Compound & Symmetry & System & Theory & Remark & Result \\
\hline
BaCl$_2$·H$_2$O & Pnma & substitutional potassium on the barium site & r2SCAN with HSE06 band edges & further charges may be stable & E$_{ZPL}$ (electron capture, initial charge 0) 5.03 eV; lattice relaxation energy for electron capture by the 0 charge state 1.94 eV; ⟨ħω⟩ (e⁻ capture, initial q = 0) 31 meV; HR factor S, lower limit (e⁻ capture, charge state 0) 62.2; classical barrier for nonradiative electron capture in the 0 charge state 1.22 eV; emission peak energy for radiative electron capture in charge state 0 3.08 eV \\
Cd4TeSeS2 & I-42m & F on Se's site & r2SCAN+rVV10 with HSE06 band edges & - & zero-phonon energy for hole capture at a centre of charge -1 1.18 eV; Franck–Condon relaxation energy on hole trapping by the -1 charge state 0.48 eV; mean phonon energy of the q → q + 1 hole-capture transition with q = -1 19 meV; HR factor S, lower limit (h⁺ capture, charge state -1) 25.1; classical activation energy for non-radiative capture of a hole by the defect with charge -1 0.26 eV; E$_{em}$ (radiative h⁺ capture, initial charge -1) 0.70 eV \\